Computed values

We ran DSH on monoclinic CsRbIn2Cl6 (Cm) and found that its calculated VBM–CBM gap is 6.12 eV.